When the gas-phase dissociative electron attachment e⁻ + Al(SiMe3)Cl → AlCl + SiMe3⁻ is calculated with r2SCAN-D4//ωB97X-D3(BJ) (remark: not checked against measurements), the thermochemical threshold at 0 K is 0.55 eV.
We ran optB88-vdW//rev-vdW-DF2 on MoCl2(ads) on Mo(321) (remark: the same calculation in rev-vdW-DF2 missed its lab check; some starts fell apart, so it may be short-lived) and found that its formation energy relative to Mo(s), HCl(g) and H2(g) is -4.00 eV.
We ran HSE06 on nitrogen substituting for silicon in zinc-blende SiGe (ordered alloy, ground-state structure in each charge state) (remark: not checked against measurements) and found that its thermodynamic transition level ε(+1/0) relative to the valence band maximum at a hydrostatic volumetric strain of -1.5% is 0.496 eV, its thermodynamic transition level ε(+1/0) relative to the valence band maximum at a hydrostatic volumetric strain of +1.5% is 0.489 eV, its thermodynamic transition level +1/0 above the valence band edge for -2% biaxial strain on (001), in the most stable defect orientation is 0.388 eV, its thermodynamic transition level +1/0 above the valence band edge for +2% biaxial strain on (001), in the most stable defect orientation is 0.304 eV, its ε(+1/0) − E_VBM for the lowest-energy orientation under [110] uniaxial stress at -1% strain is 0.420 eV and its ε(+1/0) − E_VBM for the lowest-energy orientation under [110] uniaxial stress at +1% strain is 0.447 eV.
When B2 ScCu is calculated with PBEsol + Boltzmann transport (remark: the same calculation in r2SCAN missed its lab check), the carrier mean free path of the electrons at 295 K, as the ρλ product over the electron-phonon resistivity is 4.48 nm and the λe (current-weighted, T = 295 K) is 4.63 nm.
We ran HSE06-D3(BJ)//r2SCAN+rVV10 on the ligand transfer F* + SiCl4 → Cl* + SiFCl3, which hands Cl to a top Al atom (originally bonded to 3 O and 3 F) on (0001) surface of fluorinated α-Al2O3, 15.3 F atoms/nm² (surface unit cell of 1.37 nm²) (remark: not checked against measurements; a surface atom is also pulled from its site; the product has a lower form) and found that its reaction energy at infinite separation of both reactants and products is 2.27 eV and its product desorption energy is 0.50 eV.
When an O atom (bonded to 1 Al at 1.74 Å and 3 W at 2.03 to 2.41 Å; 1.2 Å outside the electrode's outer plane) in a stack of amorphous Al2O3 between W(110) electrodes with 6.2 more O per nm² is calculated with LAK ΔSCF on r2SCAN geometries (remark: atoms' shifts narrowly missed their lab check; one small model of the interface; the stack has a lower, rebuilt form; the oxide's binding energies are probably too high), the BE(O 1s) from the Fermi level after calibration against a single measured line is 531.37 eV.
We ran rev-vdW-DF2//r2SCAN+rVV10 on the reaction N-SiH3* + NH3 → N-SiH2(NH2)* + H2 (co-reactant's ligand exchange; following N-H* + SiH3(NiPr2) → N-SiH3* + HNiPr2; the grafted Si is bonded to one NH of the surface) on β-Si3N4(0001) with mixed NH2 (6.0 per nm²) and NH (6.0 per nm²) termination (surface cell area 1.50 nm²) (remark: r2SCAN+rVV10 missed its lab check on barriers) and found that its activation barrier from the adsorbed state is 1.37 eV, its transition-state energy relative to the separated reactants is 1.14 eV and its Eb,rev referenced to the adsorbed products is 1.68 eV.
When an extra Pb atom in organosilicate glass (SiCOH) with two methyl groups to three Si (Fermi level at mid-gap) is calculated with r²SCAN (remark: not checked against measurements; the glass is a bond-switching model; a higher charge may be more stable), the equilibrium charge state is 1 e.
When WCl5 adsorbed on a full inhibitor layer of aniline (bound by aniline → C6H6N* + ½ H2; 4.5 per nm²), less one molecule per cell, on clean (100)-oriented TiN surface (1.78 nm² supercell, gas pressure 10 Pa) is calculated with transition-state theory on rev-vdW-DF2//r2SCAN+rVV10 (remark: not checked against measurements; the adsorbed precursor is ionized, so this holds only at about one per cell; with estimated vibrations), the log10(equilibrium coverage) of the molecularly adsorbed species at 400 °C, as a fraction of sites and with reactions neglected is -7.6.
We ran HSE06 on a nickel interstitial defect in wurtzite gallium mononitride [P6_3mc, hexagonal] (charge +1, spin 1/2, about Cs symmetry, nucleus: N with 1 Ni at 1.92 Å and 4 Ga at 1.93 to 2.10 Å, 1.92 Å from the atom with the most spin) and found that its net p-electron spin within the atom's projector augmented-wave sphere is 0.044 electrons.
We ran rev-vdW-DF2 on CH3C(O)O* dissociation to CH2C(O)O* + H* at the (0001) surface of cobalt (remark: this method missed its lab check) and found that its ETS − EIS, with the adsorbed reactant as initial state is 1.21 eV.
We ran harmonic transition-state theory on rev-vdW-DF2 on the reaction CNH2* → NH2* + C* on Ru(0001) (remark: this method missed its lab check on barriers) and found that its decadic logarithm of the forward rate coefficient in s⁻¹ at 200 °C is -0.4, its decadic logarithm of the forward rate coefficient in s⁻¹ at 300 °C is 2.1, its decadic logarithm of the forward rate coefficient in s⁻¹ at 400 °C is 3.9 and its log10(k_rev/s⁻¹) at 300 °C, per site at unit coverages is 0.8.
We ran r²SCAN on cubic gallium monoarsenide [F-43m, cubic] (relaxed [100] tensile loading at a fixed hydrostatic pressure of −2 GPa, stress and strain measured from equilibrium at that pressure) and found that its Cauchy stress at 1% tensile strain is 0.85 GPa, its Cauchy stress at 2.5% tensile strain is 2.16 GPa, its Cauchy stress at 5% tensile strain is 4.37 GPa, its Cauchy stress at 7.5% tensile strain is 6.60 GPa, its Cauchy stress at 10% tensile strain is 8.78 GPa and its Cauchy stress at 12.5% tensile strain is 10.9 GPa.
When the gas-phase dissociative ionization e⁻ + Pd(OAc)2 → Pd(OAc) + OAc⁺ (rearranged) + 2 e⁻ is calculated with ωB97M-V//ωB97X-D3(BJ) (remark: not checked against measurements), the thermochemical threshold at 0 K is 11.00 eV.
We ran r2SCAN+rVV10 on monolayer MoS2, after replacing 0.7 S per nm² by 2 O each (1.40 nm² cell) and found that its initial mean Bader charge of surface S later bonded to 1 added O is -0.66 e, its post-modification mean Bader charge of surface S bound to 1 added O is 0.55 e, its pre-modification average S–Mo back-bond distance (bonds that remain unbroken) at surface S sites that bind 1 added O is 2.403 Å and its dbb(S–Mo), mean over intact back bonds, after modification, surface S bonded to 1 added O is 2.375 Å.
We ran PBE0-D3(BJ)//ωB97X-D3(BJ) on gaseous TeS (name: tellurium monosulfide) (remark: not checked against measurements) and found that its vertical ionisation energy (VIE) is 8.78 eV, its adiabatic IE is 8.77 eV, its vertical electron affinity is 1.81 eV and its first VDE of the corresponding monoanion is 2.02 eV.